| crystal | space group | theory | enthalpy of formation [eV/atom] |
|---|---|---|---|
| SrCoMgGa₂ | P4/mmm, #123 | r²SCAN | -0.24 |